Q: What does HSE give for NbO6TiY in P2_12_12_1?
A: The calculated bandgap is 4.7 eV.

Q: What does GGA-PBE give for Hg2KSn2 in I4/mmm?
A: The density ρ is 7.13 g/cc, the energy relative to competing phases is 47 meV atom⁻¹, the E_coh is 1.66 eV per atom and the density of states at the Fermi level is 0.40 per eV per atom.

Task: estimate the r²SCAN result for Mg6HgCd2 in P-62m.
Answer: density ρ 4.94 g/cc, energy relative to competing phases -2 meV atom⁻¹, E_coh 1.57 eV per atom and density of states at the Fermi level 0.28 per eV per atom

Task: estimate the r²SCAN result for GeMgPt in F-43m.
Answer: flat-surface solar absorptance 25 %, plasmonic quality factor −ε1/ε2 at 633 nm 2.56, reflectance at 633 nm 83 %, daylight transmittance at a film thickness of 10 nm 58 % and reflectance difference between polarizations at 633 nm 0 points

Q: What does r²SCAN+rVV10 give for FO4SSb in P-1?
A: The V/N is 14 Å³/atom.

Task: estimate the r²SCAN result for PtSe in P4_2/mmc.
Answer: density ρ 10.51 g/cc, energy relative to competing phases 17 meV atom⁻¹ and E_coh 4.48 eV per atom

Task: estimate the r²SCAN+rVV10 result for CaNH (calcium imide) in I4mm.
Answer: V/N 12 Å³/atom

Task: estimate the r²SCAN+rVV10 result for BrCl7Pb2Sr2 in Pm.
Answer: V/N 26 Å³/atom